Calculated properties

Q: What does rVV10 give for In_{Se} in plumboselite (Pb₃SeO₅) in Cmc2₁, #36 (1 out of 4)?
A: The theoretical widest band gap in the vicinity of the Fermi level is 1.474 eV and the theoretical electronic gap between occupied and empty levels is 0.258 eV.

Task: estimate the MVS result for tetragonal Ir₈Mg(110) surface in I4/mmm, #139 (11.5-Å-thick slab).
Answer: work function φ 5.18 eV

Q: What does PBEsol give for a film, in (100) orientation, of ZnCu₅Au₄ (thickness: approx. 13 Å, indexing: ordered cell)?
A: The work function φ is 4.79 eV.

Task: estimate the MEAM (force field) result for trigonal PdCo₄ in P3̄m1, #164.
Answer: average volume per atom 11.9 Å^3/atom

Q: What does PET-OMat-S (machine-learned potential) give for monoclinic Ga₂In₃As₄Sb in Cm, #8?
A: The enthalpy of formation is -0.23 eV atom⁻¹.

Q: What does r2SCAN+D3(BJ) give for a sheet of WMoSe2Te2 in Cm (3 layers)?
A: The harmonic mean of the directional hole effective masses is 2.268 m_e.

Task: estimate the HISS result for L12 Pd3Sn in Pm-3m.
Answer: theoretical electronic gap between occupied and empty levels 0.000 eV

Task: estimate the HSE06 result for monoclinic SnZn₂Si₂O₈ in C2/m, #12.
Answer: theoretical widest band gap in the vicinity of the Fermi level 3.551 eV and theoretical electronic gap between occupied and empty levels 3.551 eV